formula  symmetry  case  method  result
tetragonal Sc3Zn2In  P4/mmm  titanium incorporated on the scandium sublattice (Ti_Sc) (8-fold site), 1 in 12  GGA-PBEsol  substitutional energy 0.53 eV
triclinic In4Ga2P3Sb3  P1  aluminum incorporated on the indium sublattice (Al_In) (site 2 of 2), 1 in 8  HSE  calculated width of the largest electronic gap close to EF 0.975 eV; calculated gap between the highest occupied and lowest unoccupied levels 0.975 eV